We ran GGA-PBEsol on Ga₂SSeTe (Cc) and found that its B<sub>0</sub> is 29 GPa.
We ran SCAN+rVV10 on an arsenic-on-molybdenum substitution in tetragonal strontium molybdate (1-in-4 replacement) (remark: doubtful: it includes the strain energy of another functional's geometry) and found that its ΔE<sub>sub</sub> is 5.31 eV.
When monoclinic cobalt monogermanide is calculated with DFT-LDA, the volume per atom is 12.6 Å^3/atom.
We ran HSE on Mn<sub>4</sub>FePtNi<sub>4</sub>(1 1 0) (P4/m) (t<sub>film</sub> = 18.8 Å) and found that its WF is 3.64 eV.